First-principles data

[r²SCAN with HSE06 band edges] Al₈SbAs₇ (F4̄3m, cubic), fluorine at an interstitial site, an ordered alloy (remark: a lower state may be missing): charge-state transition level (+/-) referenced to the VBM = 0.22 eV, charge-state transition level (+/-) under the CBM = 1.43 eV
[DFT (r2SCAN)] HfO₂ (Pca2₁, orthorhombic), silicon on the hafnium site complexed with an oxygen interstitial, charge +1, C1 symmetry, local vibrational mode: the only one, mainly a stretch of O-O: kinetic energy distribution (KED) fraction for the O atom in the defect = 0.50, fractional contribution to the kinetic energy of the mode from one oxygen atom located 1.34 Å from the defect oxygen = 0.48
[rev-vdW-DF2//r²SCAN+rVV10] (111) surface of β-PbF₂, reaction Pb* + F* + SiBr4(g) → PbBr* + SiFBr3(g) at a top Pb atom (originally bonded to 7 F), 1.35 nm² cell (remark: not checked against measurements; may include a rearrangement of the surface): energy change on ligand uptake = -0.57 eV
[DD-PBE0 on HSE06 geometries] m-ZrO₂, germanium on the zirconium site complexed with yttrium on the zirconium site, charge 0, spin 1/2, about C1 symmetry, nucleus: Y with 7 O at 2.16 to 2.59 Å, part of the defect, 4.55 Å from the atom with the most spin (remark: a lower, rearranged state exists): spin density integrated over the atom's Voronoi cell = 0.006 electrons
[DFT (PBEsol)] amorphous InGaZnO₄ with 6.9 OH/nm², band of the bend of OH bonded to In and Zn (the higher in wavenumber of 2 such; one mode per cell) at the reacting site before the step O-H* + O-SiH2(NHtBu)* → (O)2SiH2* + tBuNH2 (earlier: SiH2(NHtBu)2 binds at O-H and loses NHtBu as tBuNH2), 1.2 nm² cell (remark: not checked against measurements; one small patch, and a learned potential made the glass): IR intensity per cell with the field normal to the surface = 0.0 km/mol
[DFT (r2SCAN)] hafnium diffusion along the CSL heterointerface of Rh(111) and Al-terminated α-phase Al₂O₃(0001), matched at 3:1 surface cells, rotated by 30°, Al2O3 strained by -2.2% and -2.2% (remark: this method missed its lab check; an idealized interface; the cell's two interfaces act on each other across the thin layer): segregation energy, E_seg, with respect to the most stable bulk site in Rh (negative for attraction) = -1.15 eV
[PBEsol on HSE06 geometries] Ge, magnesium on a lattice site, at the measured lattice, charge -1, spin 1/2, about Cs symmetry, nucleus: Ge with 4 Ge at 2.42 to 2.46 Å, 2.42 Å from the atom with the most spin, mean of 2 alike (remark: not fully relaxed; probably depends on the cell's size; sensitive to the k-mesh): spin density integrated over the atom's Voronoi cell = 0.020 electrons
[DFT (r2SCAN)] O in an interstitial site at the commensurate MoSi₂(110)/TiN(111) interface, MoSi₂ in its tetragonal form and TiN with N termination, one solute atom per 0.71 nm², matched at 4:9 surface cells, rotated by 0.1°, TiN strained by 0.9% and 0.6% (remark: this method missed its lab check; an idealized interface, with no sites tried inside the TiN; the fracture surfaces are metastable): Rice-Wang ΔW_sep per solute, solute retained on the cleaved MoSi₂ surface (< 0 embrittling) = -2.04 eV, change in work of separation per unit area, solute on the MoSi₂ fracture surface = -0.46 J m⁻²
[rev-vdW-DF2] the reaction Cu(C2H4)* → Cu* + C2H4* on Al/Cu-terminated η2-CuAl(001) (axes b < c < a): length of the breaking Cu-C bond in the transition state = 2.93 Å, magnitude of the imaginary vibrational wavenumber at the saddle point, slab kept rigid = 37 cm-1, net charge on the adsorbate at the saddle point (Bader partitioning) = -1.61 e, ΔE_ZPE‡ for the forward reaction = -0.02 eV
[DFT (r2SCAN)] a-InGaZnO (In:Ga:Zn = 3:1:1), In atom (bonded to 6 O; to 5 O without the defect; 3.77 Å from the defect) at an O vacancy holding one H (charge -1; as H on metal; the missing O was bonded to 2 In and 2 Zn; nearest metals Zn at 1.7 Å, In at 2.2 Å, Zn at 2.3 Å, In at 2.6 Å and Zn at 3.7 Å) (remark: such values missed their lab check, which had only other elements; a learned potential made the glass; it may ionize in a larger cell; metals trap two of the electrons, and in HSE06 such forms are almost never as stable as charge +1): C_Q(¹¹⁵In) = 246 MHz, EFG asymmetry parameter η = 0.78
[DFT (r2SCAN)] amorphous In-Ga oxide (In:Ga = 1:2), In atom (bonded to 6 O; 3.01 Å from the defect) at interstitial H (charge +1; as a hydroxyl; nearest metals Ga at 2.4 Å, In at 2.8 Å, Ga at 2.8 Å, In at 3.0 Å and Ga at 3.1 Å) (remark: such values missed their lab check, which had only other elements; a learned potential made the glass): C_Q(¹¹⁵In) = -339 MHz, EFG asymmetry parameter η = 0.09
[PBEsol on rescaled r²SCAN geometries] ScAl (Pm-3m), free-standing 0.45 nm diameter [110] nanowire, 4 atoms per repeat, as Al2Sc2, 300 K, current along the wire (remark: not checked against measurements; functionals differ widely on its moments): ballistic conductance for a Fermi level shift of -0.2 eV = 3.02 G₀, ballistic conductance for a Fermi level shift of -0.1 eV = 0.696 G₀, ballistic conductance for a Fermi level shift of +0.1 eV = 0.768 G₀, ballistic conductance for a Fermi level shift of +0.2 eV = 1.93 G₀
[ωB97X-D3(BJ)] transition state of the gas-phase abstraction Cu(P(CH3)3)(acac) + Cl → Cu(CH3C(O)CHC(CH2)O)(P(CH3)3) + HCl, doublet path; acac: acetylacetonate: length of the breaking C–H bond = 1.31 Å, MBO of the breaking C–H bond = 0.51, Cl···H separation in the nascent bond = 1.53 Å, Mayer's bond order for the nascent chlorine-hydrogen bond = 0.52
[rev-vdW-DF2] clean AlN(101̄0) surface, ordered monolayer of the carboxylic acid C13H23F3O2 (R-COOH → RCOO* + H*, R = 12,12,12-trifluorododecyl, H* on a surface anion), 4.32 molecules per nm², 2 per cell (remark: not checked against measurements): SAM formation energy per molecule vs the unfunctionalized surface and gas-phase precursor (negative if exothermic) = -4.87 eV, ΔE_rxn per unit area (vs uncoated surface + gas, negative if exothermic) = -21.0 eV/nm²
[LAK on r²SCAN geometries] a-Ga₂O₃, O atom (bonded to 3 Ga; 2.68 Å from the defect) at an O vacancy holding two H (charge +2; as one H on metal and a hydroxyl; the missing O was bonded to 3 Ga; nearest metals Ga at 1.9 Å, Ga at 2.3 Å, Ga at 2.5 Å, Ga at 2.7 Å and Ga at 2.9 Å) (remark: such values missed their lab check; a learned potential made the glass): ¹⁷O NMR quadrupolar coupling parameter C_Q = 5.09 MHz
[DFT (r2SCAN)] β-Si₃N₄, silicon-on-nitrogen antisite defect complexed with a silicon-on-nitrogen antisite defect, in its lowest form at each charge (remark: not checked against measurements): defect relaxation volume for q = 0 = 32.3 Å^3, rate of change of formation energy with (001) in-plane biaxial tensile strain at charge 0 = -1179 meV/%, formation energy change per unit tensile strain under [100] uniaxial stress, defect charge 0 = -341 meV/%
[rev-vdW-DF2] inward diffusive transport of Cl at the mixed Si–Ti termination of Ti₅Si₃(0001), 2.1 Cl atoms/nm², from its most stable site up to 2.15 Å deep to that 2.15 to 4.3 Å deep (remark: not checked against measurements; run without spin, though it may be magnetic): overall classical barrier height (ZPE excluded) = 2.99 eV, ZPE-corrected barrier minus uncorrected barrier = -0.01 eV, frequency factor at 300 °C = 4.5e+12 s⁻¹
[r²SCAN+rVV10 on rescaled rev-vdW-DF2 geometries] Sb substituted for one Si atom 0.6 Å below the Si-terminated hexagonal MoSi₂(101̄1) surface (remark: the same calculation in rev-vdW-DF2 missed its lab check on pure metals): ΔE_sub (Sb from SbH₃(g) − 3/2 H₂(g), Si to Si(s)) = -1.79 eV, energy of segregation from the corresponding site 4.5 Å deep to this site (negative if favorable) = -2.63 eV
[DD-r²SCAN] zinc-blende ZnS (F-43m), vacancy of Zn, net spin 1 μB at charge -1 and 0 μB at charge -2 (remark: one charge is never the lowest (negative U); such values missed their lab check): emission FWHM at 0 K for electron capture in charge state -1 = 0.25 eV
[RPBE//rev-vdW-DF2] the reaction IrCl* → Ir* + Cl* on Al/Ir-terminated IrAl(110) precovered with 6.8 Al(CH3) per nm², 1.02 nm² cell (remark: this method puts whole depositions too far uphill; the layer rearranges into a higher form than its reference, and a lower one may exist; an adsorbed state may be short-lived): ΔE of reaction with adsorbates at infinite separation = 1.99 eV
[DFT (PBEsol)] Ir (Fm-3m), kink in the A step (close-packed, with a square microfacet) on the (111) surface, unreconstructed, from the vicinal (15 13 23) surface with kinks 12.2 Å apart and terraces 8.9 Å wide (remark: the same calculation in r2SCAN+rVV10 missed its lab check; not converged with the slab's thickness or the k-mesh): kink energy = 288 meV, estimated mean separation of thermally excited kinks (25 °C, independent-kink approximation) = 10000 nm, estimated mean separation of thermally excited kinks (200 °C, independent-kink approximation) = 160 nm, estimated mean separation of thermally excited kinks (400 °C, independent-kink approximation) = 20 nm
[r²SCAN+rVV10 on r²SCAN geometries] one extra Y atom in amorphous SiC:H containing 42% H, charge +1, mean over cells (remark: not checked against measurements; the glass is a bond-switching model; a lower path may be missing): Em for migration 10 Å away from the lowest-energy site = 3.02 eV
[RPBE on rescaled r²SCAN geometries] Pd₂Al₃ (P3̄m1, trigonal), unsupported (0001) film with a thickness of 1.03 nm, made, 10 atomic layers, both faces Al-terminated and cut 1.02 Å above the next Pd layer (remark: not checked against measurements): excess energy with respect to bulk at 0 K = 0.258 eV atom⁻¹, surface excess energy based on nominal area at 0 K = 1.31 J m⁻²
[DD-r²SCAN] theta-Al₂O₃, hafnium on the aluminum site complexed with silicon on the aluminum site, in its lowest form at each charge (remark: not checked against measurements): relaxation volume at charge -1, Fermi level at the top of the valence band = 13.5 Å^3, relaxation volume for q = -1, EF at the CBM = 6.2 Å^3
[DFT (r2SCAN)] amorphous Ga-Zn-O with Ga:Zn = 1:2, O atom (bonded to 1 Ga and 3 Zn; 3.34 Å from the defect) at an O vacancy holding one H (charge -1; as H on metal; the missing O was bonded to 1 Ga and 3 Zn; nearest metals Ga at 1.7 Å, Zn at 1.9 Å, Zn at 2.1 Å, Zn at 2.3 Å and Ga at 3.5 Å) (remark: not checked against measurements; a learned potential made the glass; metals trap two of the electrons, and in HSE06 such forms are almost never as stable as charge +1; without the cell's charged background, about 0.2 eV higher per unit of positive charge; with the core hole its sign may differ): O 1s BE shift (initial state only) vs. mean O BE of the defect-free film = -0.03 eV, O 1s binding energy shift without final-state effects, relative to the same atom in the absence of the defect = -0.25 eV
[transition-state theory on rev-vdW-DF2 with r²SCAN+rVV10's prefactor] single Pt_ad on Si(111) with all top-layer Si atoms singly H-terminated (remark: the same calculation in r2SCAN+rVV10 missed its lab check on barriers; it lies within the top layers, so is no ordinary adatom; the saddle lies beneath the surface): jump rate per path along the easiest diffusion direction at 25 °C = 700000 s⁻¹, jump rate per path along the easiest diffusion direction at 100 °C = 1.5e+07 s⁻¹, jump rate per path along the easiest diffusion direction at 250 °C = 5e+08 s⁻¹, jump rate per path along the easiest diffusion direction at 400 °C = 3.5e+09 s⁻¹
[r²SCAN+rVV10//rev-vdW-DF2] reaction Ti(N(CH3)2)2Cl2* → Ti(N(CH3)2)2Cl* + Cl* on Si-terminated C54-TiSi2(111) precovered with 7.3 CH3 per nm², 1.36 nm² cell (remark: the same calculation in rev-vdW-DF2 missed its lab check on clean surfaces' barriers; the layer has a lower arrangement that the search missed; the surface itself rearranges; counts from the reactant's rearranged layer; the top may be too high, as its layer is in a higher form than the reactant's; may include a further rebuilding of the surface): ETS relative to the gas-phase reactant = 1.24 eV
[TASK] regular Si atom (as a self-trapping site) near the interface of amorphous SiO2 on amorphous InGaZnO4 (model 2), 5.5 Å into the amorphous SiO2 from interface 1, at a site bonded to 4 O (remark: one site in one model; shallow levels aren't counted): stable defect charge from VBM to CBM of amorphous InGaZnO₄ = 0.00 e
[DD-r²SCAN] zinc-blende InP (F-43m), In on P's site, net spin 2 μB at charge +2 and 3 μB at charge +1 (remark: the spin is unsure; such values missed their lab check): relaxation energy in charge state +2, from the equilibrium geometry of charge state +1 = 0.22 eV, dimensionless Huang–Rhys coupling constant S for the defect relaxing in charge state +2 from its charge +1 geometry = 21, energy of the effective phonon mode at charge +2, 1D configuration coordinate for the +2/+1 transition = 9 meV, relaxation energy in charge state +1, from the equilibrium geometry of charge state +2 = 0.42 eV, dimensionless Huang–Rhys coupling constant S for the defect relaxing in charge state +1 from its charge +2 geometry = 26, energy of the effective phonon mode at charge +1, 1D configuration coordinate for the +2/+1 transition = 16 meV
[HSE06 ΔSCF] amorphous InGaZn₄O₇ capped with amorphous Al₂O₃, added N atom (bonded to 1 H at 1.00 Å, 1 Ga at 1.88 Å, 1 Al at 1.90 Å and 1 Zn at 1.95 Å; 0.4 Å into the amorphous Al2O3 from the interface) at an O vacancy with added NH (charge 0; at the interface) in a stack (remark: atoms' shifts narrowly missed their lab check; one small model of the interface; includes a wider rearrangement of the stack; atoms move off their sites): core-level N 1s binding energy (on a scale that puts the mean O 1s line of the amorphous Al2O3 at 531 eV, calibrated to one measured line of each element) = 397.51 eV
[rev-vdW-DF2] pristine Ru(0001), band of the antisymmetric C-H stretch of CH2 bonded to C and Ru (one mode per cell) at the reacting site after the step Pt(MeCp)Me3 → C9H15Pt* + H* (Pt(MeCp)Me3 dissociates at a C-H bond of the ring's methyl), 1.0 nm² cell (remark: not checked against measurements; the product may have lower forms): IR intensity per cell with the field normal to the surface = 0.0 km/mol
[rev-vdW-DF2] solid Hf2(C7H17N2O)2(OiPr)6 (C7H17N2O has SMILES CN(C)CC([O-])CN(C)C), molecular crystal, space group C2/c, 4 formula units per primitive cell, hypothetical packing copied from the Zr analogue, an ordered model of a disordered crystal: ⟨Hf–O⟩ = 2.091 Å, ⟨Hf–N⟩ = 2.500 Å, mean bridged hafnium–hafnium distance = 3.257 Å, smallest intermolecular N–H separation = 2.46 Å, smallest intermolecular C–H separation = 2.70 Å, shortest H···H contact between neighboring molecules = 2.21 Å